Calculated properties

Fe2Ga5NbNi8 (space group P4/mmm), (201) surface plane / DFT-r2SCAN / surface formation energy 1.95 J/m²
AsGe16MoSi31Sn15 (space group P1), (111) surface plane / DFT-r2SCAN (remark: may be polar) / surface formation energy 1.07 J/m²
Hf7N (space group P63/mmc), (0001) surface / DFT-PBEsol / surface formation energy 1.92 J/m²
Al2Be2O11Sm4 (space group C2), (20-1) surface plane / DFT-r2SCAN / surface formation energy 1.21 J/m²
HfOsRe3Y (space group P63mc), (11-22) surface plane / DFT-r2SCAN / surface formation energy 2.71 J/m²
AcSi2 (space group P6/mmm), (10-11) surface plane / r2SCAN+rVV10 / surface formation energy 0.84 J/m²
Al4GaGeTi2 (space group C2/m), (100) surface plane / DFT-r2SCAN / surface formation energy 1.64 J/m²
ScGa7N8 (space group Cm), (010) surface / DFT-r2SCAN / surface formation energy 2.23 J/m²
Mo3Sn (space group P4/nmm), (001) surface plane / DFT-r2SCAN / surface formation energy 0.36 J/m²
NOsW2 (space group P-6m2), (20-21) surface plane / DFT-PBEsol / surface formation energy 3.55 J/m²
AuB6N4 (space group P-3), (0001) surface plane / DFT-r2SCAN / surface formation energy 0.06 J/m²
NiRh2V5 (space group P-4m2), (112) surface plane / DFT-r2SCAN / surface formation energy 2.78 J/m²
spinel Al2CdS4, (311) surface plane, same facet, different termination / DFT-r2SCAN (remark: perhaps lowered by a distortion) / surface formation energy 0.63 J/m²
Al2As4CdSn (space group I-4), (102) surface plane / DFT-r2SCAN / surface formation energy 0.70 J/m²
BiCaSn2 (space group Cmcm), (041) surface plane / r2SCAN+rVV10 / surface formation energy 0.58 J/m²
As7Be8EuNa7O32Si (space group P1), (011) surface plane / DFT-r2SCAN (remark: may be polar) / surface formation energy 0.74 J/m²